Calculated properties

At the PBE0-D3(BJ)/SMD//B3LYP-D4 with no outer waters level, the aqueous conversion of [Cd(C3H2O4)(OH)(H2O)3]⁻ (distorted trigonal bipyramidal, singlet, ligand bound by 1 carboxyl O) to [Cd(C3H2O4)(OH)(H2O)2]⁻ (tetrahedral, singlet, ligand bound by 1 carboxyl O) (balanced by liquid water; ligand, in any protonation state: malonate) (remark: not checked against measurements) shows a standard free energy change ΔG° at 25 °C of -4.9 kJ mol⁻¹.

According to optB88-vdW//rev-vdW-DF2, the reaction TiCpCl2* → TiCpCl* + Cl* on Si/Ti-terminated Ti5Si3(0001) (remark: this method puts whole depositions too far uphill; the program warned about an electronic state; an adsorbate's ring lies on the surface, and has nearly left its metal) has a reaction energy for separately adsorbed reactants and products of -0.60 eV.

At the rev-vdW-DF2 level, the band of the antisymmetric C-H stretch of CH3 bonded to S (2 modes per cell) at the reacting site after the step OH* + MeSO3H → O3SMe* + H2O on hydroxylated monoclinic HfO2(-111) with terminal and bridging OH densities of 2.3 and 2.3 nm⁻² respectively (in-plane cell area of 1.3 nm²) (remark: the product may have lower forms) shows a ⟨d⟩ of the stretching bonds of 1.098 Å.

At the r2SCAN level, Te on As's site next to a vacancy of As in zinc-blende GaAs [F-43m] (net spin 1 μB at charge +1 and 0 μB at charge 0) (remark: one charge is never the lowest (negative U); such energies were too low in their lab check) shows a vertical emission energy for radiative electron capture at charge state +1 of 0.35 eV and a vertical excitation energy from the VBM to the defect level, initial charge state +1 of 0.60 eV.

According to r2SCAN+rVV10, a 6-atom Sn cluster on the bare, p(2×2)-reconstructed Ge(100) surface with buckled dimers (lowest-energy non-flat-lying structure) (remark: may include a change of the surface itself) has a minimum intra-cluster Sn-Sn bond length of 2.81 Å, a closest contact with a surface Ge atom of 2.67 Å, a Q_Bader of the cluster of 0.72 e, a net Hirshfeld spin moment of the cluster of 0.0 Bohr magnetons and an adhesion energy relative to the free cluster frozen in its supported geometry (positive = bound) of 8.11 eV.

According to HSE06 ΔSCF on r2SCAN+rVV10 geometries, an O atom (in ClH2OSi; bonded to H and Si; donating an H bond to O) of the adsorbed product of the step O-SiHCl2* + H2O → O-SiHCl(OH)* + HCl (earlier: SiHCl3 binds at O-H and loses Cl as HCl) on amorphous InGaZnO4 with a surface OH density of 6.9 nm⁻² (adsorbate coverage of 0.86 per nm²) (remark: not checked against measurements; one small patch, and a learned potential made the glass; the surface is metastable, as it has a lower form; the product may have lower forms) has an EB(O 1s) − EB(O 1s of O bonded to 2 H in gas-phase H2O) of -3.22 eV.

At the HSE06 (relaxed in HSE06) level, O-vacancy defect in an a-In-Zn-O film composition of In:Zn = 1:1 (atomic) (no. of sampled sites that can trap electrons: 24, Fermi level position: CBM) (remark: a learned potential made the glass; not checked against measurements) shows a fraction of sites with thermodynamically stable charge state +2 of 79 % and a fraction of sites with thermodynamically stable charge state 0 of 21 %.

At the rev-vdW-DF2 level, Al(CH3)2Cl* dissociation to Al(CH3)2* + Cl* over Al-precovered, Al-terminated Al3Ta(110) (17.2 adatoms/nm²) (in-plane cell area 1.4 nm²) shows a stretched Al-Cl bond length in the TS geometry (bond breaking) of 3.00 Å, an imaginary frequency of the transition state (magnitude, rigid slab) of 38 1/cm, a Q_ads^TS (Bader, net) of -0.64 e and a ZPE(TS) − ZPE(reactant state) of -0.01 eV.

According to r2SCAN+rVV10, a Ge monomer on Rh(100) (remark: the program warned about an electronic state) has a minimum adatom–Rh distance at the TS of the lowest-barrier hop of 2.34 Å, a zTS − z_top(clean) for the lowest-barrier hop of 1.93 Å, a Bader charge at the saddle point of the lowest-barrier hop of 0.41 e and an abs(ms) of the adatom from Hirshfeld partitioning, saddle point of the lowest-barrier hop of 0.00 Bohr magnetons.

According to PBEsol, the Mg solute atom at the (111) surface of Cu [Fm-3m] (unreconstructed vicinal (557) surface, A-type steps, terrace width 12.4 Å, one Mg per 7.6 Å of step length, relative to Mg substituting for a surface Cu atom at the terrace center) (remark: not checked against measurements) has a site energy of the solute embedded in the step edge in place of one copper atom of -0.21 eV, a substitutional site energy at a surface-layer Cu position at the step bottom of 0.13 eV, a relative energy of the step-bound adatom configuration (additional Cu atom taken at the bulk energy per atom) of -0.14 eV and a site energy as a terrace adatom (extra Cu atom referenced to the bulk) of 0.40 eV.

At the r2SCAN ΔSCF on HSE06 geometries level, an added F atom (bonded to 1 Al at 1.83 Å and 1 Ga at 1.95 Å with an angle of 133°; 0.7 Å into the amorphous In3GaZn2O8 from the interface) at an O vacancy with added 2 F (charge 0; 0.7 Å into the amorphous In3GaZn2O8 from the interface) in a stack of a-Al2O3/a-In3GaZn2O8 stack (remark: atoms' shifts narrowly missed their lab check; one small model of the interface) shows a XPS binding energy of F 1s from the valence-band edge of amorphous In3GaZn2O8, with single-line calibration to experiment of 683.81 eV.

At the r2SCAN+rVV10 on rev-vdW-DF2 geometries level, an ordered monolayer of the phosphonic acid C18H39O3P (R-PO(OH)2 → RPO3* + H2, R = octadecyl) on (0001) face of bare cobalt (areal density 3.81 nm⁻², 1-molecule supercell) (remark: not checked against measurements) shows an energy of reaction per attached molecule starting from the unfunctionalised substrate and the gas (negative if downhill) of -2.39 eV and a bare-substrate work function of 5.12 eV.

According to PBE0-D3(BJ)/SMD//B3LYP-D4, the aqueous AlF2(H2O)-OAl(OH)2(H2O) + H2O2 reaction (Al–O cleaved, etchant O–O bond preserved, Al2O3 cluster model) (3 additional explicit H₂O, etchant at 1 mol L⁻¹, path starting with binding of the new group at the metal center) (remark: this method missed its lab check; includes the metal's uptake of water; the metal may hold too few waters; forms with a further bridge, which can be much lower, were left out) has a G_rel of the reactant complex (RC) at 25 °C, with the infinitely separated reactants set to zero of -28.9 kJ mol⁻¹, a Gibbs energy change at 25 °C from the separated reactants to the first intermediate (bond uncleaved, metal bearing a new group other than water) of -23.2 kJ mol⁻¹, a free energy at 25 °C of the second activated complex (2 hydrogen transfers) relative to the sum of the individual reactant free energies of -1.1 kJ mol⁻¹ and a Gibbs free energy of the second intermediate (bond intact, new non-water ligand on the metal) relative to the separated reactants at 25 °C of -10.5 kJ mol⁻¹.

At the LDA level, SrHfO3 (perovskite, 8 f.u.) with Zn-for-Hf substitution (×1) and O vacancy (×1) (most favorable arrangement found, cell and ions relaxed, space group P1, referred to pseudo-cubic axes a ≤ b ≤ c) (remark: not checked against measurements) shows a unit cell parameter a of 4.021 Å, a b-axis lattice constant of 4.024 Å, a c of 4.030 Å, a V/f.u. of 65.22 Å3, an avg. ∠M–X–M (X = anion linking MX₆ octahedra) of 156.2 deg and a max. cell-angle deviation from 90° of 0.3 deg.

According to DD-RSH-CAM, substitutional Pd on the Zr site in HfZrO4 [Cmmm] (remark: this charge state isn't settled) has a dNN(Pd–O) at q = +2 of 1.94 Å, a palladium displacement from the lattice site in the +2 charge state of 0.19 Å, a dNN(Pd–O) at q = +1 of 1.96 Å and a palladium displacement from the lattice site in the +1 charge state of 0.05 Å.

At the r2SCAN level, Au on Ga's site in β-Ga2O3 [C2/m] (on the Ga site with 6 O neighbours at a mean 2.00 Å, net spin 0 μB at charge +2 and 1 μB at charge +1) (remark: such energies were too low in their lab check) shows a vertical emission energy for radiative electron capture at charge state +2 of 1.21 eV.

At the r2SCAN level, a vacancy–H defect pair (V_S–H_i) in zinc-blende ZnS (charge -1, C2v symmetry, local vibrational mode: the 2nd highest of 3, a bend or wag of H across its bonds to Zn and Zn) (remark: the cell may be too small) shows a H→D isotope shift of the defect's harmonic vibrational frequency of -188.6 1/cm and a harmonic H/D frequency ratio with the defect's H replaced by D of 1.395.

According to PBE0-D3(BJ) on r2SCAN+rVV10 geometries, the reaction Se-Se + H2O → Se-OH + H-Se of one molecule with one Se-Se bond in amorphous As2Se3 network (at one 2.36 Å bond picked for a low product, with the attacked Se bonded to 1 Se and 1 As, and the leaving Se to 1 Se and 1 As at an angle of 108° to the bond) (remark: not checked against measurements; a learned potential made the glass) has an energy of the pre-reaction complex relative to the gas-phase molecule and the bare glass of -0.50 eV.

According to optB88-vdW//rev-vdW-DF2, Al(C2H5)3 on Al/Ir-terminated IrAl(110) with 9.8 preadsorbed F atoms/nm² (in-plane cell area 1.02 nm²) (remark: the same calculation in rev-vdW-DF2 missed its lab check on clean surfaces; the surface itself rearranges; an adsorbed state may be short-lived; it may split as it lands; the layer has a lower arrangement that the search missed; the search may have missed a lower arrangement of the layer; may include a further rebuilding of the surface) has an adsorption energy (negative values indicate binding) of -2.23 eV.

At the DD-PBE0 on HSE06 geometries level, an As–Be defect pair (As_N–Be_Ga) in GaN (charge 0, spin 1/2, about Cs symmetry, nucleus: Ga with 4 N at 1.94 to 1.95 Å, 4.77 Å from the atom with the most spin, mean of 2 alike) shows an integrated spin magnetization in the atom's Voronoi volume of 0.008 electrons.

According to PBE0-D3(BJ) on r2SCAN+rVV10 geometries, the reaction Si-C + CH3OH → Si-OCH3 + H-C of one molecule with one Si-C bond in H-free amorphous silicon oxycarbide with 9 at.% C (Si42C10O64 model) (one representative site: d(Si–C) = 1.95 Å, attacked Si neighbors 2 O + 2 C, leaving C neighbors 4 Si, ∠Si–C–Si = 96°, 103°, 127° from this bond) (remark: barely checked against measurements; the glass is a bond-switching model; probably about 0.2 eV too low, to judge by coupled cluster on molecules) has a transition-state energy relative to the gas-phase molecule and pristine glass of 1.82 eV and a transition-state energy above the molecule's lowest state beside the bond of 2.41 eV.

According to rev-vdW-DF2, the band of the torsion of OH bonded to Si (one mode per cell) at the reacting site after the step Ge-O-H* + HfCl4 → Ge-O-HfCl3* + HCl (earlier: GeCl4 binds at O-H and loses Cl as HCl, then H2O replaces the grafted group's Cl with OH, releasing HCl (three times)) on Q³ α-cristobalite SiO2(101) surface (4.9 SiOH nm⁻²) (in-plane cell area of 1.6 nm²) (remark: not checked against measurements; the product may have lower forms; less sure, as it couples to atoms that were held) has an IR intensity per cell with the field normal to the surface of 3.6 km/mol.

According to rev-vdW-DF2, adsorbed PH on Al-terminated Ni2Al3(10-11) (remark: this method missed its lab check) has a reaction energy of formation from gaseous PH3 and gaseous H2 of -1.43 eV.

At the PBEsol (partly with r2SCAN force constants) + T-matrix level, substitutional Li on the Zn site in ZnO (charge state -1) (remark: not checked against measurements; the defect's scattering is probably a little low; a charged defect's resonance can depend on the cell's size) shows a lowest phonon scattering resonance frequency (sharp or broad) from phase-shift analysis of 5.3 THz.

According to rev-vdW-DF2, the reaction Ru(acac)2(CO)2* → Ru(acac)(CO)2* + acac* on Al-terminated RuAl(100) precovered with 11.2 H per nm² (1.61 nm² cell, acac: acetylacetonate) (remark: the saddle is mainly another motion than the bond's breaking) has a stretched Ru-C bond length in the TS geometry (bond breaking) of 3.67 Å, an imaginary frequency of the transition state (magnitude, rigid slab) of 31 1/cm, a Q_ads^TS (Bader, net) of -3.47 e and a ZPE(TS) − ZPE(reactant state) of -0.01 eV.

According to r2SCAN, an O atom (bonded to 1 In and 3 Zn at 1.93 to 2.23 Å) in amorphous In-Ga-Zn-O (In:Ga:Zn = 2:1:3) (defect-free quenched configuration #6) (remark: such values missed their lab check; a learned potential made the glass) has an oxygen-17 quadrupolar coupling C_Q of -2.81 MHz and a ηQ of 0.80.

At the r2SCAN level, an additional atom of tin in VN [P-6m2] (on a V site, having kicked out the V atom) shows a QTAIM atomic charge q(Sn) of 1.60 e, an atomic magnetic moment of tin of 0.01 Bohr magnetons, a relaxation volume ΔV_rel of 27.2 Å3, a shortest Sn-N interatomic distance of 2.14 Å and a shortest Sn-V interatomic distance of 2.48 Å.

At the PBEsol on r2SCAN geometries level, substitutional Sb on the Al site in NbAl3 [I4/mmm] (lowest-energy inequivalent site) (remark: not checked against measurements) shows a heat of solution of antimony (references: bulk Sb and bulk Al) of 1.04 eV.

According to LDA, ZB GaN containing 4.17% beryllium and 4.17% tin (cation basis) (σ = 0, single SQS configuration, Ga44Be2Sn2N48) (remark: not checked against measurements) has an a lattice parameter of 4.456 Å.

At the r2SCAN molecular dynamics level, the recoil ejection of SO2 from the surface of MoS2 monolayer with 5.7 added O atoms/nm² (kick along the outward surface normal applied to SO2 as a unit, 2 S-O and 1 S-Mo surface bonds, S 1.18 Å beneath the topmost atom, 1.40 nm² supercell, T = 0 K) (remark: not checked against measurements; may be off, as the trajectory didn't conserve energy well; the threshold for a recoil of one of its atoms alone could be quite different) shows an ejection threshold energy, S leaving as SMoO6 of 3.25 eV.

At the PBEsol on HSE06 geometries level, a C–Zn defect pair (C_Al–Zn_Al) in α-Al2O3 [R-3c] (charge +3, spin 3/2, about C3 symmetry, nucleus: Zn with 3 O at 1.88 Å, part of the defect, 5.19 Å from the atom with the most spin) (remark: a state with opposed spins is lower; the ground state is unsure) shows a ⁶⁷Zn electric quadrupole coupling e²qQ/h of 45.9 MHz and an integrated spin magnetization in the atom's Voronoi volume of 0.000 electrons.

At the r2SCAN+rVV10 level, a 3-atom Sn cluster on monolayer WS2 (lowest flat-lying form) shows a minimum intra-cluster Sn-Sn bond length of 3.01 Å, a closest contact with a surface S atom of 2.61 Å, a Q_Bader of the cluster of 0.50 e, a net Hirshfeld spin moment of the cluster of 0.0 Bohr magnetons and an adhesion energy relative to the free cluster frozen in its supported geometry (positive = bound) of 1.16 eV.